Sn2Zn3SeTe4 (Cm) was studied in HSE06@PBE, where its calculated lowest direct band-gap energy E_dir equals 0.787 eV.
InGa6AlN8 (P-42m) ((001)-plane biaxial strain: -1.2%) was studied in HSE06@PBE, where its calculated lowest direct band-gap energy E_dir equals 2.590 eV.